Compound  Symmetry  System  Method  Remark  Result
the reaction O2* → 2 O* on Rh(100)  -  -  optB88-vdW//rev-vdW-DF2  not checked against measurements  reaction energy relative to isolated adsorbed species, without coadsorbate interactions -2.43 eV
Co(0001) slab, initially bare, with H surface coverage of 19.0 atoms per square nanometre  -  reaction 1/2 H2(g) → H(surface), 0.63 nm² cell  r²SCAN+rVV10  this method missed its lab check  mean ΔE_rxn from zero up to this coverage -0.52 eV; mean ΔE_rxn from 14.3 nm⁻² up to this coverage -0.41 eV
Si-I  -  gold–iron complex (Au_{Si}–Fe_{i}), charge 0, spin 3/2, about Cs symmetry, nucleus: Si with 3 Si at 2.33 to 2.34 Å, 1 Au at 2.42 Å and 1 Fe at 2.91 Å, 2.91 Å from the atom with the most spin  PBEsol on HSE06 geometries  another electronic state than HSE06's; not a gapped ground state in this method; the isotropic part lacks core polarization  isotropic ²⁹Si hyperfine parameter A_iso -17.2 MHz; axial spin-dipolar term b of the ²⁹Si A-tensor (A∥ = a_iso + 2b) -2.39 MHz
H-passivated InN(0001), except at the reaction site  -  reaction Ga(C2H5)3(g) + NH2* → NH(Ga(C2H5)2)* + C2H6(g) (exchange with a surface group; the two bonds swap partners) at a surface In atom, H on three top atoms in four, a neighbouring In bears H, 1.30 nm² cell  transition-state theory on rev-vdW-DF2//r²SCAN+rVV10  not checked against measurements; a higher saddle may lie on the way; a lower path may exist; the saddle covers only a later part of the step; the surface rearranged as it relaxed  log10 kIS→TS (k in s⁻¹, IS = start of the path) at 400 °C 1.3; log10 kIS→TS (k in s⁻¹, IS = start of the path) at 550 °C 3.5; log10 kIS→TS (k in s⁻¹, IS = start of the path) at 700 °C 5.0
wurtzite AlN  No. 186  yttrium–zinc complex (Y_{Al}–Zn_{Al}), charge +1, spin 1, about C1 symmetry, nucleus: N with 2 Al at 1.87 to 1.93 Å, 1 Zn at 1.96 Å and 1 Y at 2.18 Å, with the most spin  hybrid DFT (HSE06)  -  ¹⁴N HFC principal value Aii (lowest in magnitude) -1.31 MHz; ¹⁴N A-tensor eigenvalue of intermediate magnitude -3.60 MHz; largest-magnitude principal component of the nitrogen-14 hyperfine interaction 41.6 MHz; core contribution to A_iso(¹⁴N) -15.8 MHz
In2O3 in the amorphous phase  -  In atom (bonded to 6 O; 3.49 Å from the defect) at interstitial H (charge -1; as a hydroxyl; nearest metals In at 2.6 Å, In at 2.7 Å, In at 2.9 Å, In at 3.2 Å and In at 3.2 Å)  LAK on r²SCAN geometries  such values missed their lab check, which had only other elements; a learned potential made the glass; metals trap two of the electrons, and in HSE06 such forms are almost never as stable as charge +1; includes a lasting rearrangement of the glass  QCC C_Q for In-115 241 MHz
otherwise adsorbate-free InP(110) surface  -  reaction Ga(CH3)2* → GaCH3* + CH3* (decomposition of an adsorbed fragment; the group's CH3 moves to a surface In atom that is bonded to its site, and its Ga atom bonds to a surface P atom that is two bonds from its site) at two bonded surface atoms (In-CH3 and P-Ga(CH3)2), 1.47 nm² cell  ωB97M-V//r²SCAN+rVV10  not checked against measurements  ΔrE 0.46 eV; ΔEr (product at best site found) 0.31 eV
fluorinated (-111) surface of monoclinic HfO2 with 18.3 F atoms per nm²  -  surface Hf atom (bonded to 3 O and 4 F, and to P of the adsorbate; 2.1 Å below the adsorbate-free surface's top heavy atom) beside intact adsorbed PH3, coverage 0.76 per nm²  r²SCAN ΔSCF on r²SCAN+rVV10 geometries  its lab check passed, but had no case like this; the surface is metastable, as it has a lower form; a bond of the surface opens; less sure for a transition metal in a compound  ΔEB(Hf 4f7/2) relative to the substrate line 0.90 eV; initial-state part of BE(Hf 4f7/2) − BE(substrate Hf 4f7/2) 0.76 eV; final-state (screening) contribution to the Hf 4f7/2 binding energy shift from the substrate line 0.14 eV
H at an interstitial site in amorphous In-Ti oxide (In:Ti = 5:1 at. ratio)  -  mean over samples, Fermi level at the conduction band minimum, against ½H2  HISS  a learned potential made the glass; not checked against measurements; single trapped electrons weren't searched, and may be lower in hybrids  formation energy at the most stable site in charge state +1 -0.86 eV; lowest formation energy over sites at charge -1, considering only hydride configurations at -1 0.25 eV
amorphous GaZnO_x (Ga/Zn = 2/1)  -  O atom (bonded to 3 Ga and 1 Zn; to 2 Ga and 1 Zn without the defect; 3.05 Å from the defect) at an O vacancy (charge 0; the missing O was bonded to 2 Ga and 1 Zn; nearest metals Ga at 1.4 Å, Zn at 1.7 Å, Ga at 1.8 Å, Zn at 3.3 Å and Ga at 3.5 Å)  HSE06 on r²SCAN geometries  such values missed their lab check; a learned potential made the glass  oxygen-17 quadrupolar coupling C_Q 2.66 MHz
amorphous InZnO_x (In/Zn = 1/5)  -  O atom (bonded to 1 In and 3 Zn; 3.51 Å from the defect) at an O vacancy (charge +2; the missing O was bonded to 4 Zn; nearest metals Zn at 1.9 Å, Zn at 1.9 Å, Zn at 2.1 Å, Zn at 2.3 Å and Zn at 3.4 Å)  DFT (r2SCAN)  such values missed their lab check; a learned potential made the glass; includes a lasting rearrangement of the glass  oxygen-17 quadrupolar coupling C_Q -3.38 MHz; asymmetry parameter η of the electric field gradient tensor 0.67
low-density a-InGaZnO4 model with ρ = 5.53 g·cm⁻³  -  Zn atom (neighbours O at 1.94 and 2.02 Å; H at 1.58 Å; nearest metal Ga at 2.72 Å; 1.58 Å from the defect) at an O vacancy with one H 2.3 Å away (charge 0; as H on metal; the missing O was bonded to 1 Ga and 2 Zn; the metals nearest to the vacant site are Ga at 1.6 Å, Zn at 2.0 Å, Zn at 2.7 Å, Ga at 3.0 Å and Ga at 3.7 Å)  DFT (r2SCAN)  a learned potential made the glass; the structure isn't a minimum in HSE06; it may ionize in a larger cell; this form is never the stable one in HSE06  s-orbital spin population in the atom's PAW sphere -0.003 electrons; l = 1 projected spin population in the atom's PAW augmentation sphere 0.040 electrons; d-orbital spin population in the atom's PAW sphere 0.026 electrons